{"formula": "Cl1 I1 P1 Sb1 Sr4", "sg": "No. 10", "xc": "DFT (PBEsol)", "remark": "doubtful: the cell and its end members may not have kept one structure", "excess enthalpy over a mechanical mixture of P2/m Sr4PSbI2 and P2/m Sr4PSbCl2 [meV/atom]": 32.80}